Calculated properties

| Crystal | Symmetry | System | Functional | Remark | Result |
|---|---|---|---|---|---|
| silver copper sulfide AgCuS2 | P2_1/c | -0.75% biaxial strain in the (001) plane | PBE+D3(BJ) | - | mean density of states in a window of roughly ±0.2 eV centred on E_F 0.393 states/eV per atom |
| NbMo4 intermetallic | I4/mmm | - | LDA | doubtful | mean density of states in a window of roughly ±0.2 eV centred on E_F 0.896 states/eV per atom |
| AgIn intermetallic | P-3m1 | - | AM05 | doubtful: the k-mesh, or the interpolation on it, may be too coarse | mean density of states in a window of roughly ±0.2 eV centred on E_F 0.422 states/eV per atom; avg. Fermi velocity v_F 8.625 10⁵ m/s |
| gamma-TiAl | P4/mmm | - | PBEsol | - | mean density of states in a window of roughly ±0.2 eV centred on E_F 0.899 states/eV per atom; avg. Fermi velocity v_F 3.736 10⁵ m/s |